Hg3CdS4 (space group I-42m), S on Cd's site by HSE06 (remark: further charges may be stable) → E(+1/0) - E_VBM 0.67 eV, E_CBM - E(+1/0) 0.15 eV
C3H3InO6 (space group P63), vacancy on the H sublattice, site 6c at 0.2 0.7 0.79 by r2SCAN+rVV10 with HSE06 band edges → E(+1/-1) - E_VBM 3.85 eV, E_CBM - E(+1/-1) 2.95 eV
Ge7Si9 (space group Pm), substitutional P on the Ge site, site 1b at 0.38 0.5 1.0 by r2SCAN with HSE06 band edges (remark: further charges may be stable) → E(+1/0) - E_VBM 0.96 eV, E_CBM - E(+1/0) 0.03 eV
Cu3PSe3S (space group Cm), substitutional As on the Se site, site 2a at 0.16 0 0.76, in the growth that favours it most by r2SCAN with HSE06 band edges → energy of defect formation with the Fermi level at the gap centre 0.84 eV